| compound | space group | case | theory | remark | result |
|---|---|---|---|---|---|
| β-Li2SO4 | P21/c | - | HSE06 | - | static permittivity 4.5 |
| CaLa2Cu6 intermetallic | P6/mmm | - | anisotropic Eliashberg theory in r²SCAN | - | superconducting temperature by anisotropic Eliashberg theory in r2SCAN, with any correction for spin-orbit coupling 0.5 K |
| Hf4CO | P21/c | - | r²SCAN+rVV10, from the optical spectrum | - | plasma energy of the free electrons 2.95 eV |
| lanthanum titanium oxide La2Ti2O7 | C2/m | (132) surface plane | r²SCAN | perhaps lowered by a distortion | surface energy 0.84 J/m² |
| PtSe | P42/mmc | temperature: 300, mass of: Se, mass: 32.1 | Boltzmann equation in r²SCAN, with Se's mass set to 32.1 | - | mean lattice thermal conductivity at 300 K by the Boltzmann equation in r2SCAN, with one element's mass changed 51.14 W/(m K); lattice thermal conductivity in its best direction at 300 K by the Boltzmann equation in r2SCAN, with one element's mass changed 52.42 W/(m K); lattice thermal conductivity in its worst direction at 300 K by the Boltzmann equation in r2SCAN, with one element's mass changed 48.57 W/(m K); ratio of the best direction's lattice thermal conductivity to the worst's at 300 K by the Boltzmann equation in r2SCAN, with one element's mass changed 1.08; mean lattice thermal conductivity with one isotope of each element at 300 K by the Boltzmann equation in r2SCAN, with one element's mass changed 53.45 W/(m K); mean width of the phonons, as a share of their frequency, at 300 K by the Boltzmann equation in r2SCAN, with one element's mass changed 0.25 % |
| cerium gold bismuth antimonide Ce3Au2Bi2Sb | P63/mmc | - | r²SCAN+rVV10 | - | volume 29.0 Å³ per atom |
| nickel scandium bromide NiSc7Br12 | R-3 | - | Boltzmann equation in r²SCAN | - | share of the lattice thermal conductivity that is tunnelling between modes at 300 K by the Boltzmann equation in r2SCAN 13.00 %; mean width of the phonons, as a share of their frequency, in r2SCAN at 300 K 2.6 % |
| ZrSnO4 | P2/c | - | r²SCAN | - | bulk modulus 183 GPa |
| manganese nickel germanide MnNi3Ge2 | P21/m | - | r²SCAN | - | shear modulus 37 GPa; Young's modulus 103 GPa |
| BaFe2Al9 intermetallic | P6/mmm | - | r²SCAN | - | net moment 0.00 μB per atom |
| CaAg6Ge2 | P4/mmm | - | G₀W₀@r²SCAN | - | lifetime of electrons at 2 eV by G0W0 11.5 fs; inelastic mean free path of electrons at 2 eV by G0W0 8.2 nm; inelastic mean free path of electrons at 5 eV by G0W0 1.6 nm; lifetime of holes at 2 eV by G0W0 7.3 fs; inelastic mean free path of holes at 2 eV by G0W0 4.4 nm |
| calcium lanthanum ruthenium oxide Ca2LaRuO6 | Pc | (001) surface plane | r²SCAN | may be polar | surface energy 1.26 J/m² |
| Cu2TiAl | Fm-3m | - | r²SCAN | - | phonon-limited resistivity at 300 K along the best direction in r2SCAN, with any correction for spin-orbit coupling 15.46 μΩ cm |
| silver zinc indium telluride AgZnInTe3 | Cm | - | phonons at Γ and the response to a field (r²SCAN) | - | static permittivity, as AMSET was given it 11.9; polar phonon's effective energy 21 meV |
| magnesium mercury cadmium selenide MgHgCd2Se4 | I-42m | - | HSE06 | - | theoretical band gap 1.56 eV |
| molybdenum fluoride MoF3 | R-3c | - | HSE06 | - | birefringence at 193 nm on HSE06's bands 0.020; refractive index at 193 nm on HSE06's bands 1.71 |
| magnesium cadmium oxide Mg2CdO3 | Immm | - | r²SCAN | - | bulk modulus 157 GPa |
| Mn2SiO4 | Pnma | - | r²SCAN+U | without LO-TO splitting | top optical phonon 945 cm⁻¹ |
| BiSbO5 | P212121 | - | Boltzmann equation in r²SCAN | - | share of the lattice thermal conductivity that is tunnelling between modes at 300 K by the Boltzmann equation in r2SCAN 10.64 %; ratio of the best direction's lattice thermal conductivity to the worst's at 300 K by the Boltzmann equation in r2SCAN 1.23; lattice thermal conductivity in its worst direction at 300 K by the Boltzmann equation in r2SCAN 2.10 W/(m K); mean width of the phonons, as a share of their frequency, at 300 K by the Boltzmann equation in r2SCAN 2.29 %; mean lattice thermal conductivity in r2SCAN at 300 K 2.3 W/(m K) |
| Mn2CrI4Br2 | C2/m | - | r²SCAN | - | energy of formation -0.88 eV per atom |
| Fe5Ir3 | P4/mmm | - | r²SCAN | - | density 13.48 g/cm³; energy above competing phases 18 meV/atom; cohesive energy 5.75 eV/atom; states at Fermi level 0.30 per eV per atom |
| ullmannite-type PdSbS | - | - | r²SCAN | - | volume 20.3 Å³ per atom |
| Sc6TeO12 | R-3 | - | HSE06 | - | theoretical least direct gap 5.41 eV; theoretical band gap with spin-orbit coupling 5.41 eV |
| silver indium gallium telluride Ag2InGaTe4 | I-4 | (101) surface plane | r²SCAN+rVV10 | - | surface energy 0.42 J/m² |